Simulation summary

Formula  Symmetry  System  Method  Remark  Result
amorphous TiO2 with 4.1 OH per nm²  -  reaction Hf(MeCp)2Me(OMe) → Hf(MeCp)2(OMe)* + Me* (Hf(MeCp)2Me(OMe) = methoxo(methyl)bis(methylcyclopentadienyl)hafnium), 1.46 nm² cell  r2SCAN+rVV10  one patch of a glass that a learned potential made; the saddle covers only part of the step  Hf-O distance at the transition state (a bond that the reaction forms) 2.61 Å; C-Ti distance at the transition state (a bond that the reaction forms) 2.73 Å; Hf-C distance at the transition state (a bond that the reaction breaks) 2.33 Å; lower bound on the transition state's imaginary frequency 50 cm-1
Mo(CH3NCH2)(N(CH3)2)3 adsorbed on Mo(111)  -  -  rev-vdW-DF2  some starts fell apart, so it may be short-lived  shortest bond from adsorbate Mo to surface Mo 2.84 Å; shortest bond from adsorbate C to surface Mo 2.23 Å; shortest bond from adsorbate H to surface Mo 2.14 Å; shortest bond from adsorbate N to surface Mo 2.08 Å; longest Mo-N bond length within the adsorbate 2.35 Å; longest C-N bond length within the adsorbate 1.48 Å
Si-I  -  Ag–H complex (Ag_Si–H_i), charge -1, spin 1/2, about Cs symmetry, nucleus: Si with 3 Si at 2.32 to 2.36 Å and 1 Ag at 2.46 Å, with the most spin, mean of 2 alike  PBEsol on HSE06 geometries  not fully relaxed  net spin on the atom (in its Voronoi cell) 0.167 electrons
GaP  F-43m, #216  Ni interstitial at the P-core 30° Shockley partial dislocation, Burgers vector 1/6⟨112⟩, line along ⟨110⟩, glide plane (111), core structure: glide set, with its core atoms paired along the line, one defect per 15.4 Å of line  r2SCAN  -  distance from Ni to its nearest atom (at the core, charge -1) 2.14 Å; Löwdin charge of Ni (at the core, charge -1) 0.65 e; Hirshfeld moment of Ni (at the core, charge -1) 0.63 μB; distance of its best site from the core's centre (charge -1) 0.7 Å; excess Voronoi volume of its best site in the clean core (charge -1) 1.3 %
reaction Ti(C6H6)2(g) + Al(CH3)3(g) + 39/2 H2(g) → TiAl(s) + 15 CH4(g)  -  -  rev-vdW-DF2  this method missed its lab check, putting depositions too far uphill  electronic reaction energy -15.44 eV; reaction free energy with each gas at 1 bar (200 °C) -9.13 eV; reaction free energy with each gas at 1 bar (300 °C) -8.44 eV; reaction free energy with each gas at 1 bar (400 °C) -7.69 eV
gas-phase formation of NbHF4 and AlH2F from NbF5 and AlH3 via ligand exchange  -  -  transition-state theory with Eckart tunneling on PBE0-D3(BJ)//ωB97X-D3(BJ)  not checked against measurements; in ωB97M-V at 300 °C it's limited by collisions, so only an upper bound; overstated, as the saddle lies below the reactants  log10 of the rate constant in cm³ molecule⁻¹ s⁻¹ (100 °C, high-pressure limit) -9.4; log10 of the rate constant in cm³ molecule⁻¹ s⁻¹ (200 °C, high-pressure limit) -9.3; log10 of the rate constant in cm³ molecule⁻¹ s⁻¹ (300 °C, high-pressure limit) -9.3; log10 of the rate constant in cm³ molecule⁻¹ s⁻¹ (400 °C, high-pressure limit) -9.2
gas-phase reaction SiH3Br → SiH2 + HBr  -  -  transition-state theory on ωB97M-V//PBE0-D3(BJ)  not checked against measurements; the saddle lies below the separated products  log10 of the high-pressure rate constant in s⁻¹ (200 °C) -17.4; log10 of the high-pressure rate constant in s⁻¹ (300 °C) -11.7; log10 of the high-pressure rate constant in s⁻¹ (400 °C) -7.8
amorphous In2O3  -  O atom (of those within 4 Å) whose 1s level changes most at an O vacancy (charge 0)  r2SCAN with a full core hole  such values missed their lab check; a learned potential made the glass; most sites may ionize in a larger cell; some sites aren't minima in HSE06; some sites include a lasting rearrangement of the glass  onset of the O K-edge absorption (where the cross-section reaches 0.25 Mb, with 1 eV broadening, calibrated to ZnO's measured peak, mean over 12 sites) 531.03 eV; onset of the O K-edge absorption (where the cross-section reaches 0.25 Mb, with 1 eV broadening, calibrated to ZnO's measured peak, lowest of 12 sites) 530.33 eV; onset of the O K-edge absorption (where the cross-section reaches 0.25 Mb, with 1 eV broadening, calibrated to ZnO's measured peak, highest of 12 sites) 531.53 eV; scatter (1σ) of the onset of the O K-edge absorption (over 12 sites) 0.34 eV; onset of the O K-edge absorption (where the cross-section reaches 0.25 Mb, with 1 eV broadening, calibrated to ZnO's measured peak, mean over the 5 sites where it's bonded to 3 In) 530.89 eV; onset of the O K-edge absorption (where the cross-section reaches 0.25 Mb, with 1 eV broadening, calibrated to ZnO's measured peak, mean over the 7 sites where it's bonded to 4 In) 531.13 eV